DFT results

Compound; System; Theory; Remark; Result
surface reaction Mo(NH)F₄(ads) → Mo(HF)NF₃(ads) on Mo/N-terminated β-Mo₂N(001); -; r2SCAN+rVV10//rev-vdW-DF2; the same calculation in rev-vdW-DF2 missed its lab check; activation barrier from the adsorbed reactant 1.23 eV
surface reaction CCHCO_ads → CCHC_ads + O_ads on single-crystal Ir(211); -; RPBE//rev-vdW-DF2; -; activation barrier from the adsorbed reactant 1.94 eV
the reaction AlCpI2* → AlI2* + (Cp)* on Al/Sc-terminated Al3Sc(111); -; rev-vdW-DF2; this method missed its lab check; "activation barrier from the adsorbed reactant 0.24 eV; energy of the transition state relative to the gas-phase reactant -2.22 eV"
the reaction Al(CH3)3I* → Al(CH3)2I* + CH3* on Al-terminated Al3Ta(110); -; r2SCAN+rVV10//rev-vdW-DF2; "the same calculation in rev-vdW-DF2 missed its lab check; only an estimate, as no saddle converged"; activation barrier from the adsorbed reactant 0.54 eV
Ti(CH₃)F₃* → TiF₃* + CH₃* on Al-terminated Al₃Ti(110); -; RPBE//rev-vdW-DF2; -; activation barrier from the adsorbed reactant 0.83 eV
reaction Al(EtCp)Cl* → AlCl* + (EtCp)* on Al/Ni-terminated NiAl(110); -; optB88-vdW//rev-vdW-DF2; "the same calculation in rev-vdW-DF2 missed its lab check; the saddle has no imaginary mode on a rigid slab"; activation barrier from the adsorbed reactant 0.55 eV
the reaction cyclo[CH(SiI3)CHCHCHCH]* → (Cp)* + SiI3* on Co/Si-terminated CoSi(100); -; rev-vdW-DF2; this method missed its lab check; "activation barrier from the adsorbed reactant 0.62 eV; energy of the transition state relative to the gas-phase reactant -1.71 eV"
dissociation of adsorbed SiCl₃CH₃ into SiCl₂CH₃* and Cl* on Si-terminated NiSi₂(111); -; RPBE//rev-vdW-DF2; the reactant is unbound in this method, so this means little; activation barrier from the adsorbed reactant 1.11 eV
reaction star-C4* → CCC* + C* on Si-terminated tetragonal MoSi2(112); star-C4: three bare carbon atoms around a fourth; rev-vdW-DF2; "this method missed its lab check; the surface itself rearranges"; activation barrier from the adsorbed reactant 0.96 eV
dissociation of adsorbed CH₂CHC into adsorbed CHCHC and adsorbed H on the Ru/Si-terminated (110) surface of CsCl-type RuSi; -; RPBE//rev-vdW-DF2; -; activation barrier from the adsorbed reactant 1.44 eV
ring → chain transition of a C6 cluster adsorbed on the silicon-terminated (10-12) face of NbSi₂; chain-C6: a chain of bare carbon atoms, ring-C6: a ring of bare carbon atoms; optB88-vdW//rev-vdW-DF2; "the same calculation in rev-vdW-DF2 missed its lab check; the surface itself rearranges"; activation barrier from the adsorbed reactant 0.50 eV
surface reaction AlFI₂_ads → AlFI_ads + I_ads on IrAl(110), Al/Ir termination; -; optB88-vdW//rev-vdW-DF2; the same calculation in rev-vdW-DF2 missed its lab check; "activation barrier from the adsorbed reactant 0.05 eV; energy of the transition state relative to the gas-phase reactant -3.04 eV"
surface reaction AlHF_ads → AlF_ads + H_ads on CoAl(110), Al/Co termination; -; r2SCAN+rVV10//rev-vdW-DF2; "the same calculation in rev-vdW-DF2 missed its lab check; the slab's lower magnetic state isn't used"; activation barrier from the adsorbed reactant 0.02 eV
reaction Rh(acac)(CO)2* → Rh(CO)2* + acac* on Rh(111) precovered with 5.7 NH per nm²; 1.57 nm² cell, acac: acetylacetonate; r2SCAN+rVV10//rev-vdW-DF2; "the same calculation in rev-vdW-DF2 missed its lab check on clean surfaces' barriers; DFT didn't follow the whole path; the slab's lower magnetic state isn't used"; "activation barrier from the adsorbed reactant 1.57 eV; energy of the transition state relative to the gas-phase reactant -1.38 eV; energy of the transition state less that on the clean surface, both relative to the gas 1.62 eV"
Mo(PF)F₂(ads) → MoF₂(ads) + PF(ads) on Mo(110); -; rev-vdW-DF2; this method missed its lab check; activation barrier from the adsorbed reactant 0.39 eV
the reaction Ta(CH3O)3N* → Ta(CH3O)3* + N* on N-terminated ε-TaN(10-11); -; optB88-vdW//rev-vdW-DF2; "the same calculation in rev-vdW-DF2 missed its lab check; the saddle is mainly another motion than the bond's breaking"; activation barrier from the adsorbed reactant 1.89 eV